At the optB88-vdW//rev-vdW-DF2 level, the bond scission of adsorbed CHCCH that gives CHC* and CH* on the Si-terminated (111) surface of CoSi₂ (remark: not checked against measurements) shows a reaction energy at infinite separation of the adsorbed species of 0.95 eV.
At the HSE06 on r2SCAN geometries level, an O atom (bonded to 3 In and 1 Zn; 3.26 Å from the defect) at an O vacancy holding one H (charge +1; as H on metal; the missing O was bonded to 2 In and 2 Zn; nearest metals Zn at 1.9 Å, In at 2.0 Å, In at 2.2 Å, Zn at 2.4 Å and Zn at 3.0 Å) in amorphous In-Ga-Zn oxide (In:Ga:Zn = 5:1:6) (remark: such values missed their lab check; a learned potential made the glass) shows a ¹⁷O quadrupolar coupling constant C_Q of -2.71 MHz.
According to r2SCAN-D4//ωB97X-D3(BJ), gaseous Ta(OEt) (name: ethoxotantalum) (remark: the singlet is spin-contaminated, so the true gap is probably about twice this) has an electronic energy difference (singlet minus triplet) of 0.06 eV.
According to HSE06 on r2SCAN geometries, O on C's site at the coherent twin boundary on (111) in SiC (space group F4̄3m) (rotation twin, q = 0) (remark: not checked against measurements; the charge may not stay on the guest; a lower structure may be missing) has a ΔE_seg (site adjacent to the fault plane, nearest position, negative = segregation favored) of 0.503 eV and an E_seg at the most stable site near the fault, negative for binding of 0.115 eV.